Calculated properties

Task: estimate the ωB97X-D3(BJ) result for the reactant complex of the gas-phase ligand exchange TaH2Cl3 + AlH3 → TaH3Cl2 + AlH2Cl (singlet).
Answer: Ta-Cl bond length (bond that breaks during the reaction) 2.30 Å, Mayer bond order of the reaction's scissile Ta–Cl bond 1.19, Al-H bond length (bond that breaks during the reaction) 1.72 Å, Mayer bond order of the reaction's scissile Al–H bond 0.40, r(Ta–H) for the bond made in the reaction 1.88 Å and Mayer bond order (MBO) of the Ta–H bond created during the reaction 0.52

Q: What does ωB97X-D3(BJ) give for the gas-phase formation of Ta(CH3)3F2 and HCl from Ta(CH3)3ClF and HF by protonolysis?
A: The length of the first reactant's tantalum–chlorine bond undergoing reaction is 2.34 Å, the Ta-Cl Mayer BO (reacting bond, reactant 1) is 1.12, the Ta Hirshfeld charge (first reactant) is 0.74 e, the r(H-F) for the reacting bond of reactant 2 is 0.93 Å and the Mayer bond order in reactant 2 of the H–F bond involved in the reaction is 0.97.

Q: What does ωB97X-D3(BJ) give for the TS of the protolysis Ta(CH3)3(NH2)Cl(g) + NH3(g) → Ta(CH3)3(NH2)2(g) + HCl(g) (on the singlet potential energy surface)?
A: The d(Ta–Cl) of the breaking bond is 3.92 Å, the MBO of the breaking Ta–Cl bond is 0.10, the d(H–N) of the breaking bond is 1.38 Å, the MBO of the breaking H–N bond is 0.34, the distance between the Ta and N atoms of the bond being made is 2.13 Å and the Mayer bond order of the forming Ta-N bond is 0.78.

Q: What does ωB97X-D3(BJ) give for the TS of the protolysis Ta(CH3)3Cl2(g) + HBr(g) → Ta(CH3)3BrCl(g) + HCl(g) (on the singlet potential energy surface)?
A: The d(Ta–Cl) of the breaking bond is 2.59 Å, the MBO of the breaking Ta–Cl bond is 0.59, the d(H–Br) of the breaking bond is 1.67 Å, the MBO of the breaking H–Br bond is 0.49, the distance between the Ta and Br atoms of the bond being made is 2.78 Å and the Mayer bond order of the forming Ta-Br bond is 0.52.

Q: What does ωB97X-D3(BJ) give for the reactant-side complex (gas-phase ligand exchange, TaH3Cl2 + SiH4 → TaH4Cl + SiH3Cl) (multiplicity: singlet)?
A: The Ta-Cl bond length (bond that breaks during the reaction) is 2.28 Å, the Mayer bond order of the reaction's scissile Ta–Cl bond is 1.18, the Si-H bond length (bond that breaks during the reaction) is 1.51 Å, the Mayer bond order of the reaction's scissile Si–H bond is 0.73, the r(Ta–H) for the bond made in the reaction is 2.14 Å and the Mayer bond order (MBO) of the Ta–H bond created during the reaction is 0.17.